Simulation summary

Within DFT-LDA, WCrSb4 (I422) (remark: doubtful: it includes the strain energy of another functional's geometry) is found to have an energy of mixing ΔE_mix (reference states: CrSb2 and WSb2, both in space group I4/mcm) of -32.75 meV per atom.